When Pb3HfTiO7 in I4mm is calculated with DFT-r2SCAN, the density is 9.283 g/cm³, the mean distance to the nearest neighbour is 2.118 Å, the lattice constant a is 4.015 Å, the lattice constant c is 21.31 Å and the mean distance from the Pb site to its first shell of neighbours is 2.834 Å.
When InCu$_{7}$O$_{4}$ in #10 (+1.5% uniaxial strain along [001]) is calculated with DFT-PBE (remark: doubtful: the gap is so narrow that the bands may be inverted), the mean electron mass is 0.19 electron masses.
When LiNiO$_{6}$Cl in #149 (-1% biaxial strain in the (11-20) plane) is calculated with DFT-PBE, the energy relative to the unstrained cell is 1.380 meV/atom and the mean in-plane stress, positive in tension is -1.742 GPa.
When Sr$_{3}$Hg in #225 is calculated with DFT-PBE (remark: doubtful), the volume is 40.7 Å³ per atom.